Simulation summary

- thermal ALD of Cu on Cu(111) from Cu(dmap)2, then Zn(C2H5)2, doses: 10 Pa for 2 s then 100 Pa for 10 s, with 5 s purges, dmap: 1-dimethylamino-2-propoxide: a mean-field microkinetic model on optB88-vdW//rev-vdW-DF2 (worse than guessing on published processes) (remark: this model missed its lab check; the precursor already loosens a ligand as it lands; the model has no sink for the precursor's carbon, so any that stays limits growth; unlimited, CVD-like growth from an endless supply of gas) net Cu growth per cycle (100 °C) 90 atoms/nm², net Cu growth per cycle (200 °C) 8300 atoms/nm², net Cu growth per cycle (300 °C) 120000 atoms/nm², net Cu growth per cycle (400 °C) 120000 atoms/nm²